LDA run on M-YTaO4 [C2/c], Ir substituting for Ta, 1 in 4 finished: net spin magnetic moment per cell = 2 Bohr magnetons, maximum atom-resolved spin moment = 1.016 Bohr magnetons
HSE06 run on Ti2Si [P-62m, hexagonal] (remark: doubtful: it includes the strain energy of another functional's geometry) finished: formation enthalpy = -0.7 eV/atom